Calculations on an O atom (bonded to 2 In and 1 Ga; to 2 In and 2 Ga without the defect; 3.89 Å from the defect) at interstitial H (charge +1; as a hydroxyl; nearest metals Zn at 2.4 Å, In at 2.6 Å, In at 2.7 Å, Zn at 2.8 Å and Ga at 2.9 Å) in In-Ga-Zn oxide (amorphous, 2:2:1 metal atomic ratio) with DFT-r2SCAN (remark: such values missed their lab check; a learned potential made the glass) yield a ¹⁷O quadrupole coupling constant (C_Q) of 3.62 MHz and an electric-field-gradient (EFG) asymmetry η of 0.82. Calculations on NO/a-Al$_{2}$O$_{3}$ with 7.2 surface OH groups per nm² (undissociated, 0.90 molecules/nm²) with ωB97M-V//r²SCAN+rVV10 (remark: not checked against measurements; one small patch, and a learned potential made the glass; the surface is metastable, as it has a lower form) yield an adsorption energy (negative if bound) of -0.32 eV. Calculations on Co substituting for Al at the (101)[010] symmetric tilt grain boundary in θ-CuAl2 (4.34 solute atoms per nm²) with r²SCAN + Landauer transport (remark: this method missed its lab check on pure metals' clean boundaries; a lower structure of the clean boundary exists; what a magnetic solute adds depends strongly on the functional; the functionals differ on the solute's moment; may not be converged) yield a solute-induced increase in specific grain boundary resistance of 0.284 fΩ m², an areal resistance of 0.953 fΩ m², an average reflection probability R of 48.2 % and a conductance per area from the Landauer formula of 0.5060 ×10¹⁵ S/m². With DFT-r2SCAN, we obtain for a complex of a fluorine atom occupying an oxygen lattice site and an interstitial hydrogen atom (F$_{\mathrm{O}}$–H$_{\mathrm{i}}$) in monoclinic HfO$_{2}$ (P2$_{1}$/c) (O site with 3 Hf ligands, mean bond length 2.08 Å, net spin moment 1 μB when the charge is -1 and 0 μB when it is -2, metastable geometry at charge -2) (remark: one charge is never the lowest (negative U); one charge would lose its carrier to a band; the host also self-traps holes; such values missed their lab check) an emission linewidth at 0 K for hole capture by the -2 charge state of 0.46 eV. Calculations on the nitrogen-on-oxygen substitutional defect in amorphous indium-gallium-zinc oxide (In:Ga:Zn molar ratio of 1:1:2) (O site with Ga–O = 1.83 Å and Zn–O = 1.95, 1.97, 2.05 Å before defect formation) with DFT-HSE06 (remark: a learned potential made the glass; not checked against measurements, and a related check on crystals missed; a single hole may be bound too weakly; one site in one model) yield an effective correlation energy U of 0.26 eV. With rev-vdW-DF2//r²SCAN+rVV10, we obtain for the removal of one surface atom as SiCl4(g) on siloxane-bridged (0001) surface of α-quartz SiO$_{2}$, initially bare, after substitution of 2 Cl for each of 2.8 O atoms per nm² (periodic surface cell, 1.44 nm² in area) (remark: not checked against measurements; a rebuilt layer, which a real surface needn't reach; an upper bound) a removal energy of the most easily removed site found, with surface species providing any ligands of 0.58 eV. Calculations on the gas-phase reaction AlMe2(nPr) → AlHMe2 + propene with transition-state theory on ωB97M(2)//PBE0-D3(BJ) (remark: not checked against measurements) yield a log10 of the high-pressure-limit unimolecular rate constant k∞ in s⁻¹ at 200 °C of -1.4, a log10 of the high-pressure-limit unimolecular rate constant k∞ in s⁻¹ at 300 °C of 1.1 and a log10 of the high-pressure-limit unimolecular rate constant k∞ in s⁻¹ at 400 °C of 2.9. With r²SCAN+rVV10, we obtain for the band of the N-H stretch of weakly hydrogen-bonded NH bonded to two Si (one mode per cell) at the reacting site before the step N-H* + Hf(NEtMe)4 → N-Hf(NEtMe)3* + HNEtMe on β-phase Si$_{3}$N$_{4}$ (0001) surface with areal densities of 6.0 NH$_{2}$/nm² and 6.0 NH/nm² (computational cell 1.5 nm² in area) (remark: such values missed their lab check in r2SCAN+rVV10) an ω$_{harm}$ of 3394 cm-1 and a harmonic frequency of the deuterated isotopologue (D replacing H) of 2480 cm-1. With PBEsol ΔSCF on r²SCAN+rVV10 geometries, we obtain for an O atom (bonded to Al and 2 Ru of the surface) of reacted RuO4 (split into O2Ru (on Al and Ru) and 2 × O (on Al and Ru)) on pristine RuAl(110) (coverage = 1.00/nm2) (remark: its lab check passed, but had no case like this; other products may be lower) an O 1s binding energy (referenced to the Fermi level, calibrated to one measured line) of 530.11 eV. Calculations on interstitial hydrogen near the interface between amorphous HfO$_{2}$ and the underlying amorphous InGaZn$_{4}$O$_{7}$ (6.4 Å from interface 2 in a-InGaZn$_{4}$O$_{7}$, bonded to 1 O for q = +1 and to 1 Ga for q = -1) with DFT-r2SCAN (remark: one site in one model; shallow levels aren't counted) yield a most stable charge state over the full E$_{F}$ range of the a-InGaZn$_{4}$O$_{7}$ bandgap of 1 e. With B3LYP-D4/C-PCM, we obtain for the oxidation of the Ge-Si bond in the SiGe cluster model Ge(SiH$_{3}$)F$_{2}$-SiH$_{3}$ by aqueous peracetic acid (stepwise oxidation mechanism, 3 additional explicit waters, etchant concentration 1 mol/L) (remark: this method missed its lab check; ωB97M-V's barriers for Ge and SiGe are far above those from measured etch rates) a free energy difference at 25 °C between the two points that fix the ωB97M-V barrier (upper minus lower) of 44.3 kJ/mol. Calculations on zinc-site boron in indium gallium zinc oxide (R3m) (ordered model, charge +1) with DFT-PBEsol (remark: its small supercell probably lowers the symmetry) yield an on-site spring constant k$_{min}$ of boron in the most compliant direction of 18.7 eV/Å², an intermediate principal on-site spring constant k$_{mid}$ of boron of 18.7 eV/Å² and an on-site force constant of B along the stiffest direction of 20.2 eV/Å².